Computed values

Within hybrid DFT (HSE06), the beryllium phosphide BeP2 in P41212, no. 92 is found to have a high-frequency dielectric constant of 7.98, an optical refractive index of 2.83, a refractive index anisotropy (Δn) of 0.111, a sub-bandgap reflectance of 0.228 and an electronic part of the polarisability (αel) of 8.22 Å³ per formula unit.
Within r2SCAN and r2SCAN+rVV10, the magnesium scandium indium selenide MgScInSe3 in Cmcm, no. 63 (remark: has imaginary modes) is found to have a high-frequency dielectric constant of 8.50, an optical refractive index of 2.92, a refractive index anisotropy (Δn) of 0.034, a sub-bandgap reflectance of 0.239, an electronic part of the polarisability (αel) of 25.6 Å³ per formula unit and a maximum polar LO phonon wavenumber of 380 cm-1.
Within DFT (r2SCAN), the calcium vanadium nitride Ca3VN3 in Cmcm, no. 63 is found to have a high-frequency dielectric constant of 7.39, an ionic dielectric constant ε_ion of 10.2, an optical refractive index of 2.72, a refractive index anisotropy (Δn) of 0.903, a sub-bandgap reflectance of 0.214 and an electronic part of the polarisability (αel) of 18.0 Å³ per formula unit.
Within r2SCAN+SOC, conduction-band electrons in lead zirconium oxide PbZrO3 in Pba2, no. 32 is found to have a Seebeck coefficient (1e+18 cm⁻³ doping, 900 K) of -626 uV/K, a Seebeck coefficient (1e+19 cm⁻³ doping, 900 K) of -428 uV/K, a Seebeck coefficient (1e+20 cm⁻³ doping, 900 K) of -236 uV/K and a Seebeck coefficient (1e+21 cm⁻³ doping, 900 K) of -78 uV/K.
ordered In0.25Al0.75Te in P63mc, no. 186 (temperature: 600 K) was studied in r2SCAN+rVV10, where its a-axis lattice thermal conductivity equals 6.0 W/(m·K), its lattice thermal conductivity along the b axis equals 6.0 W/(m·K) and its lattice thermal conductivity κl in the c direction equals 0.27 W/(m·K).
RbBa2(N3)5 in P2/c, no. 13 was studied in DFT (r2SCAN) (remark: without LO-TO splitting), where its highest optical phonon frequency at Γ equals 2184 cm-1.
Within DFT (r2SCAN), SrCaSn2O6 in Pmn21 is found to have a band center of the strongest IR absorption of 615 cm-1, an intensity of the strongest IR band of 860 km/mol, a ΣI_IR of 7385 km/mol and a maximum polar LO phonon wavenumber of 741 cm-1.
Within r2SCAN+rVV10, As2SeS2 in P21/c, no. 14 is found to have an average frequency weighted by the As partial VDOS of 163 cm-1, an average frequency weighted by the Se partial VDOS of 136 cm-1 and an average frequency weighted by the S partial VDOS of 230 cm-1.
CaBi2O4 in C2/m (at 300 K) was studied in r2SCAN+rVV10, where its heat-carrier mean free path (median) equals 15 nm, its median phonon group velocity (heat-carrying modes) equals 2.2 km/s and its thermal-conductivity-weighted median phonon lifetime equals 8.1 ps.
Within DFT (r2SCAN), SrCu2GeS4 in P3221, no. 154 (temperature: 300 K) is found to have a lattice heat conductivity of 1.7 W/(m·K), an isotopically pure lattice thermal conductivity of 1.7 W/(m·K), a κ_lat (grain size 100 nm) of 1.2 W/(m·K), a lattice contribution to the thermal diffusivity of 0.95 mm²/s, an isochoric volumetric heat capacity of 1.83 MJ/(m³ K) and a Cv-weighted anharmonic phonon linewidth as % of frequency of 4.3.
the lanthanum scandium telluride LaScTe3 in Pnma, no. 62 (temperature: 600 K) was studied in r2SCAN+rVV10, where its heat-carrier mean free path (median) equals 5.6 nm, its median phonon group velocity (heat-carrying modes) equals 1.5 km/s and its thermal-conductivity-weighted median phonon lifetime equals 3.5 ps.
The W 4f7/2 core level of Y2WO6 in P2/c was studied in hybrid DFT (HSE06), where its binding energy relative to the valence band maximum equals 32.45 eV.